Computed values

1. LiSrSb (0 1 0) surface (Pnma), 7.1 Å film: LDA surface energy per unit area 0.8 J/m²
2. Ta3SnS6 (P63/mcm), neutral Sn-on-S antisite defect, 40-atom cell, from the pure elements: PBEsol ΔEf 3.3 eV
3. rock-salt TiN (Fm-3m), (110) surface, 7.4 Å film: PBEsol ⟨dNN⟩ 2.011 Å, film thickness (nucleus to nucleus) 5.878 Å, smallest interatomic separation 1.966 Å
4. CrTiS4 (Cmmm), neutral vacancy on the Cr sublattice, 24-atom cell: revPBE density of electronic states g(E) within roughly 0.4 eV on either side of the Fermi level 0.511 states/eV per atom, electron spin polarization in an energy window around EF 49.13 %, total magnetic moment per cell 2.758 μB, highest spin moment of any atom 2.246 μB
5. Al3GaPSb3 (Amm2): PBEsol (remark: doubtful) Voigt–Reuss–Hill shear modulus 28.47 GPa, Young's modulus (Voigt–Reuss–Hill average) 73.27 GPa, Poisson's ratio (Hill) 0.287, Vickers hardness HV from an empirical formula 4.299 GPa, longitudinal wave velocity of the polycrystalline aggregate 4.747 km/s, isotropic aggregate VS 2.595 km/s
6. ZrWSe2Te2 (P3m1), Sb-for-Zr substitution, 1 in 4: r2SCAN+rVV10 (remark: doubtful: it includes the strain energy of another functional's geometry) substitution energy 3.8 eV
7. rhodium dioxide (0 0 1) surface (P42/mnm), 9.3 Å film: PBE density of electronic states g(E) within roughly 0.2 eV on either side of the Fermi level 0.745 states/eV per atom
8. Ga5AsSb4 (Cm), (010) surface, 8.5 Å film: PBEsol conduction band minimum below the vacuum level 4.0 eV
9. Hf3ZrSSe7 (Cm): PET-MAD-S 1.6+D3(BJ) (machine-learned potential) volume 25 Å³/atom
10. CdZnCl4, two-dimensional (2D) nanosheet: LDA ionization energy 8.1 eV
11. ZnTe (F-43m): PET-MAD-S 1.6+D3(BJ) (machine-learned potential) formation energy from the elements -0.6 eV per atom [measured: formation enthalpy = -28.5 kcal/mol (298 K)]
12. Fe3Sn (Fm-3m): MACE-MPA-0 (machine-learned potential) incompressibility 161 GPa